Compound & Symmetry & experiment & Method & Result \\
\hline
RbZnAuS₂ & Cmme, No. 67 & - & r2SCAN+rVV10 shifted to the HSE06 gap & refractive index n along [100] at λ = 589 nm 2.61; refractive index n_b at 589 nm 2.25; n (E ∥ c, λ = 589 nm) 2.47 \\
Li₂Ca₃PuO₆ & C2/m, No. 12 & - & r2SCAN shifted to the HSE06 gap & refractive index n_b at 589 nm 1.84; index of refraction at 589 nm along a principal axis tilted 4° from a 1.86; 589 nm index of refraction with vibration direction nearly normal to (001) 1.91 \\
Gd2SiO5 & C2/c & Gd2SiO5 (P21/c): refractive index 1.85 (298 K, Ce-activated) & r2SCAN shifted to the HSE06 gap & refractive index n_b at 589 nm 1.83; refractive index at 589 nm for light polarized almost perpendicular to the bc plane 1.83; refractive index at 589 nm at 5° to the c axis 1.85 \\
C₇H₁₂O₆ & P2₁, No. 4 & - & r2SCAN+rVV10 shifted to the HSE06 gap & index of refraction at 589 nm along a principal axis tilted 33° from a 1.57; refractive index n_b at 589 nm 1.59; refractive index at 589 nm at 19° to the c axis 1.64 \\
MgMnAu₂O₆ & C2/c, No. 15 & - & r2SCAN+U shifted to the HSE06 gap & refractive index n_b at 589 nm 2.40; refractive index at 589 nm at 17° to the c axis 2.76; index of refraction at 589 nm along a principal axis tilted 25° from a 3.07 \\
KLa5C2Cl10 & P21/c & - & r2SCAN+rVV10 shifted to the HSE06 gap & refractive index at 589 nm at 56° to the c axis 2.13; index of refraction at 589 nm along a principal axis tilted 27° from a 2.14; refractive index n_b at 589 nm 2.49 \\
CsSrSbCl₆ & P312, No. 149 & - & r2SCAN+rVV10 shifted to the HSE06 gap & n_⊥c (λ = 589 nm) 1.82; n (E ∥ c, λ = 589 nm) 1.80 \\
Ba₂Np₃Se₈ & C2/m, No. 12 & - & r2SCAN+rVV10 shifted to the HSE06 gap & refractive index at 589 nm normal to the bc plane 2.54; n (E ∥ c, λ = 589 nm) 2.93; refractive index n_b at 589 nm 3.02 \\
BaAg2SiSe2S2 & C2 & - & r2SCAN+rVV10 shifted to the HSE06 gap & refractive index n_b at 589 nm 2.53; refractive index at 589 nm for light polarized almost perpendicular to the bc plane 2.67; refractive index at 589 nm at 5° to the c axis 2.70 \\
SrAgBiSe₃ & P2₁/m, No. 11 & - & r2SCAN shifted to the HSE06 gap+SOC & index of refraction at 589 nm along a principal axis tilted 5° from a 3.79; 589 nm index of refraction with vibration direction nearly normal to (001) 3.95; refractive index n_b at 589 nm 4.05 \\
Ra3HgGe2O8 & P-3m1 & - & r2SCAN shifted to the HSE06 gap & n_⊥c (λ = 589 nm) 1.96; n (E ∥ c, λ = 589 nm) 2.04 \\
KCuZrSe₃ & Cmcm, No. 63 & - & r2SCAN shifted to the HSE06 gap & refractive index n along [100] at λ = 589 nm 3.86; refractive index n_b at 589 nm 2.70; n (E ∥ c, λ = 589 nm) 3.77 \\
BaCaI4 & P2/m & - & r2SCAN+rVV10 shifted to the HSE06 gap & refractive index at 589 nm for light polarized almost perpendicular to the bc plane 1.93; refractive index n_b at 589 nm 1.96; refractive index at 589 nm at 5° to the c axis 1.97 \\
Sr₂InSe₄ & P1̄, No. 2 & - & r2SCAN+rVV10 shifted to the HSE06 gap & refractive index n for 589 nm light polarised nearly perpendicular to (010) 2.48; refractive index at 589 nm at 13° to the c axis 2.62; refractive index at 589 nm for light polarized almost perpendicular to the bc plane 2.68 \\
C₁₁H₁₁N₃ & C2, No. 5 & - & r2SCAN+rVV10 shifted to the HSE06 gap & refractive index at 589 nm normal to the bc plane 1.70; refractive index n_b at 589 nm 2.02; n (E ∥ c, λ = 589 nm) 2.70 \\
FeAsO₄ & P6₄22, No. 181 & - & r2SCAN+U shifted to the HSE06 gap & n_⊥c (λ = 589 nm) 1.70; n (E ∥ c, λ = 589 nm) 1.71 \\
ordered K₀.₅Na₀.₅GaI₂ & P2/m, No. 10 & - & r2SCAN+rVV10 shifted to the HSE06 gap & refractive index at 589 nm for light polarized almost perpendicular to the bc plane 2.27; refractive index n_b at 589 nm 2.30; refractive index at 589 nm at 3° to the c axis 2.30 \\
Ca₂MnGeO₆ & P2₁/c, No. 14 & - & r2SCAN+U shifted to the HSE06 gap & refractive index at 589 nm at 52° to the c axis 2.39; refractive index n_b at 589 nm 2.40; index of refraction at 589 nm along a principal axis tilted 17° from a 2.41 \\
C3H5LiO4 & P21/c & - & r2SCAN+rVV10 shifted to the HSE06 gap & refractive index at 589 nm at 33° to the c axis 1.49; refractive index n_b at 589 nm 1.55; index of refraction at 589 nm along a principal axis tilted 49° from a 1.57 \\
ZnIn₂Te₃Se & P1, No. 1 & - & r2SCAN+rVV10 shifted to the HSE06 gap & index of refraction at 589 nm along a principal axis tilted 54° from a 3.27; refractive index at 589 nm at 8° to the c axis 3.40; 589 nm refractive index along an indicatrix axis inclined at 39° to b 3.45 \\
LaHBrF & R3̄m, No. 166 & - & r2SCAN+rVV10 shifted to the HSE06 gap & n_⊥c (λ = 589 nm) 1.98; n (E ∥ c, λ = 589 nm) 1.88 \\
Sn2PoS6 & P-31m & - & r2SCAN+rVV10 shifted to the HSE06 gap & n_⊥c (λ = 589 nm) 3.60; n (E ∥ c, λ = 589 nm) 3.14 \\
LaMo₂SbO₉ & C2/c, No. 15 & - & r2SCAN shifted to the HSE06 gap & refractive index n_b at 589 nm 2.04; refractive index at 589 nm at 58° to the c axis 2.04; index of refraction at 589 nm along a principal axis tilted 24° from a 2.07 \\
RbAgPdCl₆ & P312, No. 149 & - & r2SCAN+rVV10 shifted to the HSE06 gap & n_⊥c (λ = 589 nm) 0.46; n (E ∥ c, λ = 589 nm) 1.92 \\
ZnSn₂O₂(PO₄)₂ & Fdd2, No. 43 & - & r2SCAN shifted to the HSE06 gap & refractive index n along [100] at λ = 589 nm 1.76; refractive index n_b at 589 nm 1.74; n (E ∥ c, λ = 589 nm) 1.73 \\
Li₂PbRuCl₈ & P1̄, No. 2 & - & r2SCAN+rVV10 shifted to the HSE06 gap & refractive index at 589 nm at 7° to the c axis 1.73; 589 nm refractive index along an indicatrix axis inclined at 19° to b 1.97; index of refraction at 589 nm along a principal axis tilted 20° from a 2.39 \\
NpOI & P4/nmm, No. 129 & - & r2SCAN+rVV10 shifted to the HSE06 gap & n_⊥c (λ = 589 nm) 2.39; n (E ∥ c, λ = 589 nm) 2.22 \\
ordered BaSr₁.₅Ca₀.₅MgSi₂O₈ & Pm, No. 6 & - & r2SCAN shifted to the HSE06 gap & refractive index n_b at 589 nm 1.75; n (E ∥ c, λ = 589 nm) 1.75; refractive index n along [100] at λ = 589 nm 1.79 \\
TlGeSbO₄ & P2₁/m, No. 11 & - & r2SCAN+rVV10 shifted to the HSE06 gap & refractive index at 589 nm at 23° to the c axis 2.09; refractive index n_b at 589 nm 2.16; index of refraction at 589 nm along a principal axis tilted 55° from a 2.19 \\
SrBi₆O₄(PO₄)₄ & P1̄, No. 2 & - & r2SCAN shifted to the HSE06 gap+SOC & 589 nm refractive index along an indicatrix axis inclined at 28° to b 2.07; refractive index at 589 nm at 59° to the c axis 2.12; refractive index at 589 nm at 38° to the c axis 2.13 \\
Co2FeF6 & C2/m & - & r2SCAN+U shifted to the HSE06 gap & n (E ∥ c, λ = 589 nm) 1.55; refractive index n_b at 589 nm 1.58; refractive index n along [100] at λ = 589 nm 1.59 \\
Ba₃YTi₂O₈ & P1̄, No. 2 & - & r2SCAN+U shifted to the HSE06 gap & 589 nm index of refraction with vibration direction nearly normal to (001) 1.66; index of refraction at 589 nm along a principal axis tilted 35° from a 2.07; 589 nm refractive index along an indicatrix axis inclined at 50° to b 2.22 \\